PBE+D3(BJ) predicts that orthorhombic MgCd2ZnSe4 (space group Imm2, no. 44) has an energy relative to the Amm2 order of 5.056 meV/atom.

GGA-PBE gives In2Ga2P3Sb (space group Cmm2) (Ima2 order) (remark: doubtful: it includes the strain energy of another functional's geometry) an energy relative to the Amm2 order of -2.409 meV/atom.

SCAN gives triclinic In4Al2B2Sb3As5 (space group P1, no. 1) (remark: doubtful: it includes the strain energy of another functional's geometry) an energy relative to the Amm2 order of 22.70 meV/atom.